{"formula": "Co single atom on pristine 1T-phase PtSe2 monolayer, free-standing", "case": "in its adsorbed configuration", "xc": "r2SCAN+rVV10", "remark": "this method missed its lab check", "atom–sheet distance, measured from the sheet's mid-plane [Å]": 2.57}